Simulation summary

Compound, Space group, Case, Functional, Remark, Ionization energy [eV]
orthorhombic Mg2CdS3 (010) surface, "Fdd2, no. 43", 6.0 Å film, HLE17, -, 7.3
CdHfF6, -, "(001) surface slab, about 8 Å thick", r2SCAN, -, 10.4
monoclinic CaLaAgTe3 (010) surface, "P21/m, no. 11", 6.5 Å film, TASK, -, 4.5
In3As2Sb, Cmc21, "(010) surface, 11.4 Å film", HISS+SOC, -, 5.2
Sn2TeSe6, -, sheet, r2SCAN+D3(BJ), -, 5.8
Ge2AlTaO6, -, ultrathin sheet, r2SCAN, -, 6.2
tetragonal BeAg2SnTe4 (100) surface, "I-42m, no. 121", 6.1 Å film, r2SCAN, -, 5.3
MgCd2ZnSe4, P3m1, "(11-20) surface, 10.5 Å film", HISS, -, 6.7
trigonal LaAlWO6 (11-20) surface, "P312, no. 149", 7.6 Å film, HSE06, -, 7.7
W2Mo3S5Se5, Cm, "sheet, 2 layers", vdW-DF2, doubtful, 5.7
monoclinic W2SeTe3, "P2/m, no. 10", "ultrathin sheet, 1 layer", r2SCAN+rVV10, doubtful, 5.1
InAlAsSb, R3m, "(11-20) surface, 8.6 Å film", HISS, -, 5.5